DFT results

compound, case, method, remark, result
Pd at the Σ11 (113)[1-10] symmetric tilt grain boundary in fcc Rh, "substituting on the most compressed Rh site, one solute atom per 0.84 nm²", DFT-r2SCAN, this method missed its lab check, segregation energy from a substitutional site in bulk Rh (negative if bound) 0.00 eV
P segregant at the O-terminated Rh(111)/SiO2(0001) coincidence interface (SiO2 as α-quartz), "one solute atom per 0.81 nm², matched at 13:4 surface cells, rotated by 13.9°, SiO2 strained by -1.5% and -1.5%", RPBE, "not checked against measurements; an idealized interface, with no sites tried inside the SiO2; a lower, rearranged form isn't counted; may depend strongly on the coverage", segregation energy from a substitutional site in bulk Rh (negative if bound) (most stable site) -1.59 eV